With r²SCAN-D4//ωB97X-D3(BJ), we obtain for the splitting of a free AlCl(SH) molecule into neutral Al(SH) and Cl fragments (remark: not checked against measurements) a dissociation energy at 0 K of 3.64 eV.

With ωB97M-V//ωB97X-D3(BJ), we obtain for the gas-phase dissociation Si(allyl)Cl3 → SiCl3 + allyl (remark: not checked against measurements) a dissociation energy at 0 K of 3.36 eV.

With ωB97M-V//ωB97X-D3(BJ), we obtain for the gas-phase dissociation AlCl(NHtBu) → AlCl + NHtBu (remark: not checked against measurements) a dissociation energy at 0 K of 2.03 eV.

With ωB97M-V//ωB97X-D3(BJ), we obtain for the gas-phase dissociation GeCp(OH) → GeCp + OH (remark: not checked against measurements) a dissociation energy at 0 K of 4.34 eV.